Simulation summary

When Cs₄AuBr₂Cl (space group P2/m, No. 10) is calculated with r2SCAN+rVV10, the electron band mass is 0.71 m_0.
When Li2CdSiS4 (space group I-4) is calculated with r2SCAN meta-GGA, the electron band mass is 0.40 m_0.
When SnOF2 (space group P21) is calculated with r2SCAN meta-GGA, the electron band mass is 0.36 m_0.
We ran r2SCAN+rVV10 on KBa₄As₃O (space group I4/mcm, No. 140) and found that its electron band mass is 0.96 m_0.
When CePm₂PN₅ (space group I4/mcm, No. 140) is calculated with r2SCAN meta-GGA, the electron band mass is 31.00 m_0.
We ran r2SCAN meta-GGA on Fr₂GaF₅ (space group P4/mmm, No. 123) and found that its electron band mass is 0.50 m_0.
When LiAgHgCl₄ (space group Imma, No. 74) is calculated with r2SCAN meta-GGA, the electron band mass is 0.40 m_0.
We ran r2SCAN+rVV10 on NaLi3TiSe4 (space group P-43m) and found that its electron band mass is 2.50 m_0.
When Rb2CdPu3O12 (space group P1) is calculated with r2SCAN meta-GGA, the electron band mass is 5.20 m_0.
When AuRhS2 (space group C2/c) is calculated with r2SCAN meta-GGA, the electron band mass is 0.34 m_0.
When GaAl₃N₄ (space group P-43m, No. 215) is calculated with r2SCAN meta-GGA, the electron band mass is 0.45 m_0.
We ran r2SCAN+rVV10 on AgRhCl₄ (space group C2/m, No. 12) and found that its electron band mass is 1.70 m_0.
We ran r2SCAN meta-GGA on Li₃Y₃VS₈ (space group R-3m, No. 166) and found that its electron band mass is 11.00 m_0.
We ran r2SCAN meta-GGA on Li₂CeNpSe₄ (space group P2/m, No. 10) and found that its electron band mass is 0.52 m_0.
We ran r2SCAN meta-GGA on TlEu(CO₃)₂ (space group C2/c, No. 15) and found that its electron band mass is 12.00 m_0.
When Ra2MnThO6 (space group Fm-3m) is calculated with r2SCAN+U, the electron band mass is 5.00 m_0.
When Ba₂CuAmO₆ (space group I4/mmm, No. 139) is calculated with r2SCAN meta-GGA, the electron band mass is 7.80 m_0.
We ran r2SCAN+rVV10 on SnBr₂ (tin(II) bromide) (space group Pnma, No. 62) and found that its electron band mass is 0.68 m_0.
We ran r2SCAN meta-GGA on Cs3U2O6(PO4) (space group C2/c) and found that its electron band mass is 46.00 m_0.
When KBaMnCl₅ (space group C2/c, No. 15) is calculated with r2SCAN+U+rVV10, the electron band mass is 0.48 m_0.
We ran r2SCAN+rVV10 on CaAg₂SnSe₄ (space group I222, No. 23) and found that its electron band mass is 0.31 m_0.
When C₁₃H₁₃ClN₂O (space group P-1, No. 2) is calculated with r2SCAN+rVV10, the electron band mass is 3.50 m_0.
When HfTiPd2Sn2 (space group Pm) is calculated with r2SCAN meta-GGA, the electron band mass is 0.81 m_0.
We ran r2SCAN meta-GGA on Ho₂Cu₂O₅ (space group Pna2₁, No. 33) and found that its electron band mass is 9.60 m_0.